First-principles data

Within GGA-PBEsol, AgCuO2 (P21/c) (+5.4% shear strain between [100] and [010]) is found to have an E_strain of 4.368 meV per atom and a shear stress σ_s of 2.271 GPa. MgVBr₆ (R-3) ((0001) in-plane biaxial strain of +1.5%) was studied in MACE-MPA-0 (machine-learned potential), where its E_strain equals 1.221 meV per atom and its mean in-plane stress σ_∥ (positive = tensile) equals 0.459 GPa.